Simulation summary

monoclinic Ag3In2GaTe6 (C2) by DFT (r2SCAN) -> lattice constant a 14.57 Å, lattice constant b 6.330 Å, lattice constant c 9.123 Å, density 5.842 g/cm³, mean distance to the nearest neighbour 2.735 Å, β of the conventional cell 110.3 °
V4GaSnC2 (P-6m2) by AM05 -> density of states within about 0.2 eV of the Fermi level 0.621 states/eV per atom
monoclinic ordered In0.5Al0.5Cl3 (C2), +0.5% equibiaxial strain in (001) by BEEF-vdW -> volume 26.7 Å³ per atom
trigonal Sn3S5Te (P3m1), at the lattice parameters of Zr3S5Te by rVV10 -> computed band gap 0.00 eV